When Ni1 Pd1 Pt2 [Pmmm] (-3.6% strain along [010], no Poisson relaxation) is calculated with GGA-PBE, the electronic density of states near the Fermi level (within about 0.2 eV) is 1.549 states/eV per atom, the avg. Fermi velocity vF is 2.752 10⁵ m/s, the electron spin polarization in an energy window around EF is -27.92 %, the highest spin magnetic moment among all atomic sites is 0.772 Bohr magnetons, the strain-induced change in total energy is 18.01 meV/atom and the σ_uniaxial (tensile > 0) is -10.22 GPa.
When Ag1 Al2 Co1 [P4/mmm] is calculated with GGA-PBEsol, the electronic density of states near the Fermi level (within about 0.2 eV) is 0.352 states/eV per atom, the avg. Fermi velocity vF is 5.802 10⁵ m/s, the electron spin polarization in an energy window around EF is 2.10 %, the G_VRH is 64.19 GPa, the Young's modulus E in the Hill approximation is 166.7 GPa and the elastic stiffness constant C11 is 243.2 GPa.